Calculated properties

We ran PBE on a freestanding sheet of Zr₄Se₄Te₃S (remark: doubtful: the cell and its end members may not have kept one structure) and found that its energy of mixing from ZrSeTe and ZrSeS as such sheets is 2.758 meV/atom.